Calculated properties

Within DFT-r2SCAN, Mo on B's site in zinc-blende BP (space group F-43m) (charge -1) is found to have a distance from Mo to P (the 4 nearest P) of 2.22 Å and a stretching force constant between Mo and P (the 4 nearest P) of 18.3 eV/Å².